WC run on tetragonal CdSe5Sn4 (100) [I4/m, tetragonal], 18.6 Å thin film finished: E_vac − E_VBM = 4.32 eV
HSE06+D3 run on monoclinic Bi2I2STe [Pm, monoclinic], free-standing 2D crystal, 2L (remark: doubtful) finished: E_vac − E_VBM = 6.59 eV
HISS run on InCrS3, sheet finished: E_vac − E_VBM = 7.28 eV
HSE06 run on Rb4KI5 [I4/mmm], (110) surface, 14.5 Å film finished: E_vac − E_VBM = 6.28 eV